formula & symmetry & case & functional & ionization energy [eV] \\
\hline
rock-salt LaN & Fm-3m & (100) surface & r2SCAN & 3.0 \\
(001) orthorhombic Al1 Br1 Te1 surface & #61 & - & r2SCAN+rVV10 & 6.8 \\
Li2Zn2InGa5As8 & Pmm2 & (010) surface & r2SCAN+rVV10 & 4.5 \\
(110) monoclinic As1 Cs1 S1 surface & #12 & - & r2SCAN+rVV10 & 3.5 \\
(110) trirutile magnesium tantalate surface & - & - & r2SCAN & 8.0 \\
(10$\bar{1}$1) trigonal ordered Sr$_{0.5}$Ca$_{0.5}$AgAs surface & #164 & - & r2SCAN+rVV10 & 3.0 \\
CuAuAl2Te4 & I-42m & (103) surface & r2SCAN & 5.2 \\
(110) orthorhombic Al2 Li1 N4 Nb1 surface & #31 & - & r2SCAN & 5.6 \\
(010) orthorhombic P8 Pb1 Zn1 surface & #63 & - & r2SCAN & 4.2 \\
(110) tetragonal Ga1 In1 O6 Te1 surface & #102 & - & r2SCAN & 7.2 \\
(001) tetragonal Te4 Tl1 Y1 surface & #140 & - & r2SCAN+rVV10 & 3.4 \\
(100) orthorhombic nitryl fluoride surface & #63 & - & r2SCAN+rVV10 & 9.3 \\
(100) tetragonal Ba1 Cu2 O4 surface & #128 & - & r2SCAN+rVV10 & 5.7 \\
(010) orthorhombic Ba1 O3 surface & #41 & - & r2SCAN & 4.7 \\
(110) tetragonal Bi1 Na2 Ni2 O12 V3 surface & #142 & - & r2SCAN+U & 6.5 \\
YInTe2 & R-3m & (0001) surface & r2SCAN+rVV10 & 3.9 \\
CaBi2Te4 & R-3m & (0001) surface & r2SCAN+rVV10 & 5.8 \\
FeNbO4 & Pbcn & (100) surface & r2SCAN+U & 7.9 \\
braggite (PdPt$_3$S$_4$) & - & (121) face & r2SCAN & 5.6 \\
(011) orthorhombic B4 Np1 O16 Ta3 surface & #21 & - & r2SCAN & 7.0 \\
(010) orthorhombic Ba9 O25 Pb16 S14 Se2 Ti2 Zr6 surface & #42 & - & r2SCAN & 4.3 \\
(100) orthorhombic O2 Sb2 Sr5 surface & #46 & - & r2SCAN+rVV10 & 2.3 \\
(001) monoclinic ordered CdSb$_{0.75}$As$_{0.25}$ surface & #4 & - & r2SCAN+rVV10 & 4.7 \\
(100) orthorhombic H4 N4 Re1 V1 surface & #51 & - & r2SCAN+rVV10 & 2.6 \\